Simulation summary

formula  symmetry  system  functional  remark  result
Al2Ba3Ge2  Immm, no. 71  r2SCAN-relaxed structure, a < b < c  LAK + Boltzmann transport with a constant relaxation time  the same calculation in r2SCAN missed its lab check on Hall coefficients for a constant mean free path; a component's sign depends on the scattering that is assumed; so anisotropic that a polycrystal's value can lie far from the mean  normal Hall coefficient at 295 K (low field along a, negative for n-type conduction) 45.8 ×10⁻¹⁰ m³/C; initial slope dρ_H/dB of the ordinary Hall resistivity for B ∥ b at 295 K (negative if electron-like) -9.76 ×10⁻¹⁰ m³/C; low-field ordinary RH (295 K, H ∥ c) 5.09 ×10⁻¹⁰ m³/C; ordinary ⟨RH⟩ (295 K, B → 0, orientation average) 13.7 ×10⁻¹⁰ m³/C
O vacancy with added N near the amorphous SiO2/amorphous InGaZnO4 interface  -  3.3 Å deep in a-InGaZnO4, measured from interface 1  DFT-HSE06  one site in one model; the glass itself may hold the carrier; the passivant doesn't stay bonded at the defect; includes a wider rearrangement of the stack; an unsure charge correction; its depth differs with its charge; this method missed its lab check  thermodynamic transition level ε(+4/+1) relative to the valence band maximum of amorphous InGaZnO4 2.09 eV